DFT results

Calculations on a regular Si atom (as a self-trapping site) near the interface of SiO2 on Si(110) (4.0 Å into the amorphous SiO2 from interface 2, at a site bonded to 4 O) with TASK (remark: one site in one model; shallow levels aren't counted) yield a Fermi-level-independent charge state within the band gap of Si of 0.00 e.